Crystal & Method & Calculated electronic band gap [eV] \\
\hline
half-Heusler TaCoSn & PBEsol+DMFT & 0.92 \\